Computed values

1. MnI2 in C2/m, on the lattice of MnAt2: r²SCAN+rVV10 m_e* 0.92 m₀
2. monoclinic Ni₂Ca₃Sr₂ in C2/m, no. 12: optB86b-vdW D(E) averaged from about 0.2 eV below to about 0.2 eV above E_F 0.555 states/eV per atom
3. trigonal ordered Ga₀.₅Al₀.₅P₀.₅Sb₀.₅ in P3m1, no. 156, under +2.25% shear between [0001] and [112̄0]: LDA wavenumber of the lowest-lying optical phonon at the Brillouin zone centre (negative if imaginary) 54.10 cm^-1
4. orthorhombic AlWO₄ in Cmmm, no. 65, under uniaxial strain of -1.5% in the [010] direction: r²SCAN cell parameter a 6.334 Å, unit cell dimension b 6.536 Å, lattice constant c 2.846 Å, crystal density 7.746 g/cm3, mean nearest-neighbour distance 1.882 Å, minimum first-shell coordination distance d_min of Al 1.862 Å [measured: unstrained AlWO4 (C2/m): density 7.69 g/cm³ (single crystal)]
5. oxide argyrodite Li₆PO₅Br, biaxial ε_∥ = +1.5%, (001) plane: r²SCAN m_e* 0.56 m₀
6. tetragonal V₅TiC₄ in P4/m, no. 83: SevenNet-l3i5 (machine-learned potential) elastic stiffness c44 11.51 GPa, Hill-averaged Poisson ratio 0.401, polycrystalline longitudinal sound velocity 6.656 km/s, aggregate shear-wave velocity V_S 2.712 km/s, θ_D from elastic constants 429.2 K
7. trigonal Nb₂SrBa₃O₉ in P3̄m1, no. 164, under +6.75% shear between [0001] and [112̄0]: r²SCAN (remark: doubtful) directional harmonic mean hole mass ⟨1/m_h*⟩⁻¹ 2.031 m₀
8. rhombohedral BiOsCa₂O₆ in R3̄, no. 148, biaxial ε_∥ = -2%, (0001) plane: PBEsol volume per atom 13 Å³/atom
9. rhombohedral Mo₅Al₂ in R3̄m, no. 166: r²SCAN D(E) averaged from about 0.2 eV below to about 0.2 eV above E_F 0.832 states/eV per atom
10. orthorhombic Al₄Cu₃CoTa₄ in Amm2, no. 38, P = 20 GPa: r²SCAN cell parameter a 7.791 Å, unit cell dimension b 4.864 Å, lattice constant c 8.240 Å, crystal density 11.50 g/cm3, mean nearest-neighbour distance 2.471 Å, minimum first-shell coordination distance d_min of Co 2.315 Å
11. cubic Cu₄RhTa in F4̄3m, no. 216: r²SCAN bulk elastic modulus 217 GPa
12. Y7In2Se3 in C2/m: PBEsol volume per atom 26 Å³/atom
13. monoclinic Ru₂PtTi in P2₁/m, no. 11: PBEsol wavenumber of the lowest-lying optical phonon at the Brillouin zone centre (negative if imaginary) 103.6 cm^-1
14. monoclinic ordered PtTiMo₀.₅W₀.₅S₆ in C2, no. 5: HSE06 net spin moment 0.1 μ_B/atom
15. monoclinic ScSb₃Se₄TeS in Pm, no. 6, P = 1.5 GPa: r²SCAN+D3(BJ) calculated direct band gap 0.634 eV
16. orthorhombic VGaO₄ in Cmmm, no. 65: HSE06 ΔE_f -2.1 eV atom⁻¹
17. trigonal MgTlSbBr₆ in P312, no. 149, P = 0.5 GPa: HSE06 calculated bandgap 3.3 eV
18. tetragonal AlAg₅Co in I4mm, no. 107: EAM (force field) (remark: without LO-TO splitting) top zone-centre optical mode 248 cm^-1
19. tetragonal RuV₅Ge₂ in P4̄m2, no. 115, under uniaxial strain of -1.6% in the [100] direction: MACE-MPA-0 (machine-learned potential) volume per atom 13 Å³/atom
20. scrutinyite-type SnO₂, biaxial ε_∥ = -4.5%, (100) plane: PBEsol directional harmonic mean hole mass ⟨1/m_h*⟩⁻¹ 1.192 m₀, optical transition energy (median) 8.644 eV, half-trace of the in-plane stress tensor (compression negative) -10.68 GPa
21. triclinic ordered Zr₀.₅Ti₀.₅Se₃ in P1̄, no. 2, lattice fixed to that of ZrTiTe₆: HISS calculated direct band gap 1.936 eV
22. tetragonal Nb₂LaSi₂C in P4/mmm, no. 123: MACE-MPA-0 (machine-learned potential) elastic stiffness c44 69.15 GPa, Hill-averaged Poisson ratio 0.287, polycrystalline longitudinal sound velocity 6.377 km/s, aggregate shear-wave velocity V_S 3.486 km/s, θ_D from elastic constants 444.3 K
23. tetragonal Fe₄WTa₅ in P4/mmm, no. 123, P = 3 GPa: PBEsol net spin moment 0.3 μ_B/atom
24. γ-CuI: GFN1-xTB (tight binding) calculated bandgap 2.7 eV [measured: band gap 2.95 eV (sphalerite, 298 K, direct)]